When GaAlAs2 (P-4m2) with C on 1.56% of the As sites (3.4×10²⁰ cm⁻³) (ordered alloy, periodic array of neutral dopants, at the undoped r2SCAN lattice, no spin-orbit coupling) is calculated with r2SCAN (remark: not checked against measurements), the VBM shift upon doping, with host-core alignment is 0.023 eV, the band-unfolding weight of the VBM state is 99 %, the C-projected weight of the valence-band edge is 0.9 %, the ΔEC on doping (host-core aligned) is 0.003 eV, the CBM spectral weight is 98 % and the CBM weight on C is 1.0 %. When wurtzite-phase CdS (P6_3mc) with an I concentration of 5.5×10²⁰ cm⁻³ (2.78% of the S sites) (without spin-orbit coupling, r2SCAN+rVV10 cell size and shape kept as before doping, periodically spaced neutral dopants) is calculated with HSE06 on r2SCAN geometries (remark: not checked against measurements), the VBM shift upon doping, with host-core alignment is -0.021 eV, the band-unfolding weight of the VBM state is 96 %, the I-projected weight of the valence-band edge is 0.9 %, the ΔEC on doping (host-core aligned) is -0.076 eV, the CBM spectral weight is 99 % and the CBM weight on I is 0.8 %. We ran LAK on r2SCAN+rVV10 geometries on sulfur-doped 2H-WSe2 (P63/mmc) at a doping level of 3.2×10²⁰ atoms/cm³ (1% Se-site substitution) (non-SOC calculation, bulk layered phase, ordered array of charge-neutral dopants, undoped lattice constants from r2SCAN+rVV10) (remark: not checked against measurements) and found that its VBM shift upon doping, with host-core alignment is 0.004 eV, its band-unfolding weight of the VBM state is 100 %, its S-projected weight of the valence-band edge is 0.3 %, its ΔEC on doping (host-core aligned) is 0.004 eV, its CBM spectral weight is 100 % and its CBM weight on S is 0.3 %. When Cd-doped InAlP2 (P-4m2, 1.4×10²¹ cm⁻³, 12.5% of In sites substituted) (ordered alloy phase, periodic dopants in the neutral charge state, undoped r2SCAN lattice vectors, spin-orbit effects omitted) is calculated with HSE06 on r2SCAN geometries (remark: not checked against measurements), the VBM shift upon doping, with host-core alignment is 0.172 eV, the band-unfolding weight of the VBM state is 93 %, the Cd-projected weight of the valence-band edge is 4.9 %, the ΔEC on doping (host-core aligned) is 0.097 eV, the CBM spectral weight is 99 % and the CBM weight on Cd is 3.2 %. When P63mc InN containing 2.0×10²¹ cm⁻³ of Te_N substitutional defects (6.25% of N sites) (neutral dopants in a periodic supercell, undoped r2SCAN lattice parameters, without SOC) is calculated with LAK on r2SCAN geometries (remark: not checked against measurements), the VBM shift upon doping, with host-core alignment is 0.179 eV, the band-unfolding weight of the VBM state is 60 %, the Te-projected weight of the valence-band edge is 24 %, the ΔEC on doping (host-core aligned) is -0.067 eV, the CBM spectral weight is 88 % and the CBM weight on Te is 1.4 %. We ran TASK on r2SCAN geometries on cubic ZnS (F-43m) with Br on 6.25% of the S sites (1.6×10²¹ cm⁻³) (periodic array of neutral dopants, at the undoped r2SCAN lattice, no spin-orbit coupling) (remark: not checked against measurements) and found that its VBM shift upon doping, with host-core alignment is -0.078 eV, its band-unfolding weight of the VBM state is 95 %, its Br-projected weight of the valence-band edge is 1.9 %, its ΔEC on doping (host-core aligned) is -0.199 eV, its CBM spectral weight is 84 % and its CBM weight on Br is 0.9 %. When Si3Ge (P-4m2) with In on 3.12% of the Ge sites (3.8×10²⁰ cm⁻³) (ordered alloy, periodic array of neutral dopants, at the undoped r2SCAN lattice, no spin-orbit coupling) is calculated with HSE06 on r2SCAN geometries (remark: not checked against measurements), the VBM shift upon doping, with host-core alignment is 0.156 eV, the band-unfolding weight of the VBM state is 82 %, the In-projected weight of the valence-band edge is 6.5 %, the ΔEC on doping (host-core aligned) is 0.026 eV, the CBM spectral weight is 98 % and the CBM weight on In is 1.0 %. We ran TASK on r2SCAN geometries on B-doped β-Ga2O3 (C2/m, 1.67% of Ga sites substituted, 6.3×10²⁰ cm⁻³) (neutral dopant in a periodic supercell, site coordinated by 4 O, undoped r2SCAN lattice parameters, Cs site symmetry, without SOC) (remark: not checked against measurements; another form is close in energy, and other methods may prefer it) and found that its VBM shift upon doping, with host-core alignment is 0.000 eV, its band-unfolding weight of the VBM state is 91 %, its B-projected weight of the valence-band edge is 0.0 %, its ΔEC on doping (host-core aligned) is 0.018 eV, its CBM spectral weight is 99 % and its CBM weight on B is 0.2 %. When P63mc GaN containing 1.2×10²¹ cm⁻³ of F_N substitutional defects (2.78% of N sites) (neutral dopants repeated periodically, r2SCAN lattice constants of the undoped host, site symmetry m (Cs), SOC neglected) is calculated with LAK on r2SCAN geometries (remark: not checked against measurements; another form is close in energy, and other methods may prefer it), the VBM shift upon doping, with host-core alignment is -0.071 eV, the band-unfolding weight of the VBM state is 91 % and the F-projected weight of the valence-band edge is 0.3 %. When a 3C-SiC crystal (F-43m) with 3.0×10²¹ magnesium atoms per cubic centimeter incorporated on 6.25% of its carbon sites (regular array of uncharged dopant atoms, r2SCAN-optimized cell of the undoped host, site point group 3m, spin-orbit effects omitted) is calculated with r2SCAN (remark: not checked against measurements; another form is close in energy, and other methods may prefer it), the VBM shift upon doping, with host-core alignment is -0.325 eV, the band-unfolding weight of the VBM state is 62 %, the Mg-projected weight of the valence-band edge is 0.5 %, the ΔEC on doping (host-core aligned) is -0.126 eV, the CBM spectral weight is 74 % and the CBM weight on Mg is 0.9 %. When InAs (F-43m) with Sb on 6.25% of the As sites (1.1×10²¹ cm⁻³) (periodic array of neutral dopants, at the undoped r2SCAN+rVV10 lattice, no spin-orbit coupling) is calculated with TASK on r2SCAN geometries (remark: not checked against measurements), the VBM shift upon doping, with host-core alignment is 0.071 eV, the band-unfolding weight of the VBM state is 97 %, the Sb-projected weight of the valence-band edge is 10 %, the ΔEC on doping (host-core aligned) is 0.091 eV, the CBM spectral weight is 98 % and the CBM weight on Sb is 2.7 %. When MgZnO2 (Pmc21) with Ga on 12.5% of the Mg sites (2.6×10²¹ cm⁻³) (ordered alloy, periodic array of neutral dopants, at the undoped r2SCAN lattice, no spin-orbit coupling) is calculated with LAK on r2SCAN geometries (remark: not checked against measurements), the VBM shift upon doping, with host-core alignment is -0.089 eV, the band-unfolding weight of the VBM state is 97 %, the Ga-projected weight of the valence-band edge is 0.4 %, the ΔEC on doping (host-core aligned) is -0.289 eV, the CBM spectral weight is 96 % and the CBM weight on Ga is 6.8 %. When 2H-MoS2 (P63/mmc) with Zr on 4.17% of the Mo sites (7.7×10²⁰ cm⁻³) (bulk layered crystal, periodic array of neutral dopants, at the undoped r2SCAN+rVV10 lattice, no spin-orbit coupling) is calculated with LAK on r2SCAN+rVV10 geometries (remark: not checked against measurements; its carriers just fill a band of the ordered array, and might be free in a random alloy), the VBM shift upon doping, with host-core alignment is 0.128 eV, the band-unfolding weight of the VBM state is 87 %, the Zr-projected weight of the valence-band edge is 2.7 %, the ΔEC on doping (host-core aligned) is 0.040 eV, the CBM spectral weight is 94 % and the CBM weight on Zr is 0.3 %. We ran TASK on r2SCAN geometries on InGaZnO4 (R3m) with Lu on 6.25% of the Ga sites (7.7×10²⁰ cm⁻³) (crystal with Ga and Zn in separate layers, periodic array of neutral dopants, at the undoped r2SCAN lattice, no spin-orbit coupling) (remark: not checked against measurements) and found that its VBM shift upon doping, with host-core alignment is 0.008 eV, its band-unfolding weight of the VBM state is 99 %, its Lu-projected weight of the valence-band edge is 0.2 %, its ΔEC on doping (host-core aligned) is 0.069 eV, its CBM spectral weight is 98 % and its CBM weight on Lu is 0.7 %. When the Fd-3m germanium host with vanadium impurities at 3.12% occupancy of the Ge site (1.4×10²¹ cm⁻³) (neutral dopants in a periodic supercell, undoped r2SCAN lattice parameters, without SOC, CBM taken at L) is calculated with r2SCAN (remark: not checked against measurements), the VBM shift upon doping, with host-core alignment is -0.198 eV, the band-unfolding weight of the VBM state is 71 %, the V-projected weight of the valence-band edge is 17 %, the spin splitting at the top of the valence band (E_minority − E_majority) is 0.223 eV, the ΔEC on doping (host-core aligned) is 0.165 eV and the CBM spectral weight is 75 %. We ran HSE06 on r2SCAN geometries on P63mc InN containing 2.0×10²¹ cm⁻³ of O_N substitutional defects (6.25% of N sites) (neutral dopants in a periodic supercell, undoped r2SCAN lattice parameters, without SOC) (remark: not checked against measurements) and found that its VBM shift upon doping, with host-core alignment is -0.087 eV, its band-unfolding weight of the VBM state is 89 %, its O-projected weight of the valence-band edge is 0.5 %, its ΔEC on doping (host-core aligned) is -0.397 eV, its CBM spectral weight is 97 % and its CBM weight on O is 2.7 %. When Sn-doped GaAs (F-43m, 6.25% of As sites substituted, 1.4×10²¹ cm⁻³) (neutral dopants in a periodic supercell, undoped r2SCAN lattice parameters, without SOC) is calculated with r2SCAN (remark: not checked against measurements), the VBM shift upon doping, with host-core alignment is 0.346 eV, the band-unfolding weight of the VBM state is 81 %, the Sn-projected weight of the valence-band edge is 15 %, the ΔEC on doping (host-core aligned) is 0.174 eV, the CBM spectral weight is 89 % and the CBM weight on Sn is 1.4 %. When SiGe (F-43m) with Se on 6.25% of the Si sites (1.5×10²¹ cm⁻³) (ordered alloy, periodic array of neutral dopants, at the undoped r2SCAN lattice, site symmetry -43m, no spin-orbit coupling) is calculated with HSE06 on r2SCAN geometries (remark: not checked against measurements; its carriers are neither clearly free nor bound), the VBM shift upon doping, with host-core alignment is -0.192 eV, the band-unfolding weight of the VBM state is 93 % and the Se-projected weight of the valence-band edge is 3.6 %. We ran r2SCAN on r2SCAN+rVV10 geometries on arsenic-doped 2H-MoTe2 (P63/mmc) at a doping level of 4.1×10²⁰ atoms/cm³ (1.56% Te-site substitution) (non-SOC calculation, bulk layered phase, ordered array of charge-neutral dopants, undoped lattice constants from r2SCAN+rVV10) (remark: not checked against measurements) and found that its VBM shift upon doping, with host-core alignment is 0.081 eV, its band-unfolding weight of the VBM state is 84 %, its As-projected weight of the valence-band edge is 3.7 %, its spin splitting at the top of the valence band (E_minority − E_majority) is 0.039 eV, its ΔEC on doping (host-core aligned) is 0.022 eV and its CBM spectral weight is 98 %. We ran TASK on r2SCAN geometries on heavily As-doped diamond (Fd-3m, doping concentration 2.8 × 10²¹ cm⁻³, 1.56% of C lattice sites) (neutral dopants in a periodic supercell, undoped r2SCAN lattice parameters, without SOC) (remark: not checked against measurements) and found that its VBM shift upon doping, with host-core alignment is -0.002 eV, its band-unfolding weight of the VBM state is 98 %, its As-projected weight of the valence-band edge is 2.2 %, its ΔEC on doping (host-core aligned) is -0.209 eV, its CBM spectral weight is 97 % and its CBM weight on As is 7.5 %. When substitutionally Ge-doped Zn2SnO4 (P4122) (6.25% of Zn sites, 1.5×10²¹ cm⁻³) (neutral dopant in a periodic supercell, site coordinated by 4 O, undoped r2SCAN lattice parameters, site symmetry 2, without SOC) is calculated with r2SCAN (remark: not checked against measurements; another form is close in energy, and other methods may prefer it), the VBM shift upon doping, with host-core alignment is -0.026 eV, the band-unfolding weight of the VBM state is 97 % and the Ge-projected weight of the valence-band edge is 0.1 %. When Se-substituted GaAlAs2 (P-4m2, 1.56% of As atoms replaced, dopant density 3.4×10²⁰ cm⁻³) (ordered alloy phase, periodic dopants in the neutral charge state, undoped r2SCAN lattice vectors, spin-orbit effects omitted) is calculated with r2SCAN (remark: not checked against measurements), the VBM shift upon doping, with host-core alignment is -0.031 eV, the band-unfolding weight of the VBM state is 98 %, the Se-projected weight of the valence-band edge is 0.5 %, the ΔEC on doping (host-core aligned) is -0.044 eV, the CBM spectral weight is 97 % and the CBM weight on Se is 1.6 %. We ran TASK on r2SCAN geometries on As-doped ZnSe (F-43m, 6.25% of Se sites substituted, 1.4×10²¹ cm⁻³) (neutral dopants in a periodic supercell, undoped r2SCAN lattice parameters, without SOC) (remark: not checked against measurements) and found that its VBM shift upon doping, with host-core alignment is 0.313 eV, its band-unfolding weight of the VBM state is 80 %, its As-projected weight of the valence-band edge is 16 %, its ΔEC on doping (host-core aligned) is 0.141 eV, its CBM spectral weight is 99 % and its CBM weight on As is 2.8 %. When Hg-doped InAs (F-43m, 6.25% of In sites substituted, 1.1×10²¹ cm⁻³) (without spin-orbit coupling, r2SCAN+rVV10 cell size and shape kept as before doping, periodically spaced neutral dopants) is calculated with HSE06 on r2SCAN geometries (remark: not checked against measurements), the VBM shift upon doping, with host-core alignment is 0.169 eV, the band-unfolding weight of the VBM state is 95 %, the Hg-projected weight of the valence-band edge is 4.5 %, the ΔEC on doping (host-core aligned) is 0.046 eV, the CBM spectral weight is 100 % and the CBM weight on Hg is 2.9 %.